First-principles data

the (11-24) twin boundary in WC-type TaN / r2SCAN (remark: not checked against measurements) / W_sep: 3.84 J/m²
(011) twin in MnP-type NiSi / RPBE (remark: not checked against measurements) / W_sep: 2.52 J/m²
Σ13 (320)[001] symmetric tilt grain boundary in diamond-cubic Si / HSE06 (remark: not checked against measurements) / W_sep: 2.68 J/m²
body-centred cubic W(110) / B / body-centred cubic W(110) stack with B at 12.3 × 10¹⁴ cm⁻², written bottom/top, parallel close-packed rows / r2SCAN (remark: this method missed its lab check; an idealized interface; the parted faces rebuild) / work of separation W_sep at the weakest plane: 5.54 J/m²
(21-33) twin in hcp Ti / RPBE (remark: not checked against measurements; a lower structure may exist; may depend on the cell's size; the boundary is a wide layer) / W_sep: 3.08 J/m²
Σ5 (310)[001] symmetric tilt grain boundary in rock-salt ZrN / r2SCAN (remark: not checked against measurements) / W_sep: 2.18 J/m²
body-centred cubic Mo(110) / B / body-centred cubic Mo(110) stack with B at 3.6 × 10¹⁴ cm⁻², written bottom/top, parallel close-packed rows / r2SCAN (remark: this method missed its lab check; an idealized interface) / work of separation W_sep at the weakest plane: 5.56 J/m²
Σ5 (001) twist grain boundary in rock-salt TaC / r2SCAN (remark: not checked against measurements) / W_sep: 0.98 J/m²
Σ3 (111)[1-10] symmetric tilt grain boundary in bcc Nb / RPBE (remark: not checked against measurements; a lower structure of the clean boundary exists) / W_sep: 3.11 J/m²
the Σ17 (410)[001] symmetric tilt grain boundary in L12 Al3Sc / r2SCAN (remark: not checked against measurements) / W_sep: 2.25 J/m²
the hcp Ru(0001) / 3.5 F atoms per nm² / hcp Ru(0001) junction, listed from the bottom up, close-packed rows parallel / PBEsol (remark: the same calculation in r2SCAN missed its lab check; an idealized interface; the parted faces rebuild) / work of separation W_sep at the weakest plane: 4.01 J/m²
(40-43) twin in WC-type MoP / PBEsol (remark: not checked against measurements) / W_sep: 2.98 J/m²
Σ21 (541)[-111] symmetric tilt grain boundary in CsCl-type NiAl / PBEsol (remark: not checked against measurements) / W_sep: 2.80 J/m²
Rh/B/Rh sandwich with fcc (111) leads and an B coverage of 12.4 atoms/nm², written from bottom to top, close-packed rows parallel, upper lead a twin of the lower / PBEsol (remark: the same calculation in r2SCAN missed its lab check; an idealized interface) / work of separation W_sep at the weakest plane: 4.45 J/m²
Σ13 (31-40)[0001] symmetric tilt grain boundary in hcp Zr / PBEsol (remark: not checked against measurements; the work of separation may be too high; may not be converged; may depend on the cell's size; the boundary is a wide layer) / W_sep: 3.48 J/m²
the Σ7 (321)[-111] symmetric tilt grain boundary in diamond-cubic C / r2SCAN (remark: not checked against measurements) / W_sep: 7.19 J/m²
Σ73 (11 -3 4)[11-2] symmetric tilt grain boundary in bcc Ta / RPBE (remark: not checked against measurements; a lower structure may exist; may depend on the cell's size) / W_sep: 3.83 J/m²
Σ3 (111)[1-10] symmetric tilt grain boundary in CsCl-type IrAl / r2SCAN (remark: not checked against measurements) / W_sep: 3.53 J/m²
Σ59 (7-13)[11-2] symmetric tilt grain boundary in rock-salt TiN / r2SCAN (remark: not checked against measurements) / W_sep: 2.36 J/m²
Σ3 (22-1)/(001)[1-10] asymmetric tilt GB in B1-HfN / PBEsol (remark: not checked against measurements; a lower structure may exist; the cut leaves faces that lie above the crystal's plain ones) / W_sep: 3.33 J/m²
PtSi(010)/Cl/PtSi(010) sandwich (MnP-type PtSi, 7.5 Cl atoms per nm²), written bottom/top, parallel close-packed rows / PBEsol (remark: the same calculation in r2SCAN missed its lab check; an idealized interface; the parted faces rebuild; a lower structure may exist) / work of separation W_sep at the weakest plane: 0.25 J/m²
[1-10] symmetric tilt grain boundary with (334) boundary plane in C11b WSi2 / RPBE (remark: not checked against measurements) / W_sep: 2.70 J/m²
(101) TB in monoclinic HfO2 / PBEsol (remark: not checked against measurements) / W_sep: 2.85 J/m²
the Σ13 (431)[-111] symmetric tilt grain boundary in fluorite CoSi2 / r2SCAN (remark: not checked against measurements; may include another fault beside the boundary; a lower structure may exist) / W_sep: 2.92 J/m²